Computed values

compound & symmetry & system & method & remark & result \\
\hline
As3 Au4 Ba2 Ca2 P1 & Cm & pressurized to 2 GPa & PET-MAD-S 1.6 (machine-learned potential) & - & atomic volume 23.6 Å³ per atom \\
Bi1 In4 Sb3 & I4mm & pressurized to 0.5 GPa & HSE06 hybrid DFT & - & theoretical band gap E_g 0.00 eV \\
C2 Mo3 N3 Ta2 & P3m1 & - & SevenNet-l3i5 (machine-learned potential) & without LO-TO splitting & highest-frequency Γ mode without LO–TO splitting 670 cm^-1 \\
AgCuIn & I4mm & -3% biaxial strain in the (100) plane & WC & - & D(E) averaged from about 0.2 eV below to about 0.2 eV above E_F 0.258 states/eV per atom; mean Fermi speed 11.37 10⁵ m/s; E_strain 1.081 meV per atom; mean in-plane stress σ_∥ (positive = tensile) -0.529 GPa \\
As2 La2 O2 Pd1 Zn1 & P-4m2 & - & MACE-MPA-0 (machine-learned potential) & - & VRH shear modulus G 32.58 GPa; aggregate Young's modulus Y (VRH) 86.64 GPa; elastic tensor component C11 150.2 GPa; elastic tensor component C12 69.89 GPa; elastic tensor component C13 64.77 GPa; elastic tensor component C33 91.69 GPa \\
Au3 Cs1 K2 & P4/mmm & - & DFT-LDA & doubtful: it includes the strain energy of another functional's geometry & formation energy from the elements -0.14 eV/atom \\
Ti2Co3Cu & R-3m & - & PBEsol+DMFT & - & maximum long-time d-shell magnetic moment in the paramagnetic phase 0.305 μ_B; instantaneous d-shell moment (maximum over sites) 1.644 μ_B; m*/m_band 1.427 \\
Cu2 Ir1 Ni1 & Pmm2 & - & DFT (PBEsol) & - & D(E) averaged from about 0.2 eV below to about 0.2 eV above E_F 1.201 states/eV per atom; mean Fermi speed 2.418 10⁵ m/s; VRH shear modulus G 79.92 GPa; aggregate Young's modulus Y (VRH) 214.2 GPa; intraband plasma frequency ω_p (isotropic average) 4.963 eV; product of resistivity and electron mean free path, averaged over directions 7.460 10⁻¹⁶ Ω m² \\
Ir2 Zn1 Zr1 & P4/mmm & - & DFT (PBEsol) & doubtful & mean Fermi speed 5.670 10⁵ m/s \\
Ba2 O18 Pb1 V6 & C222 & - & DFT (PBEsol) & - & mean clamped-ion dielectric constant 4.135; long-wavelength refractive index n_∞ averaged over polarisation directions 2.034 \\
KCuInGaTe4 & I-4 & - & HSE06 hybrid DFT & doubtful: it relaxed to a cell whose proportions differ from the given one's by over 8% & electron band mass 0.12 m_e \\
Cu1 Mo3 & Pm-3n & - & HSE06 hybrid DFT & - & formation energy from the elements 0.26 eV/atom \\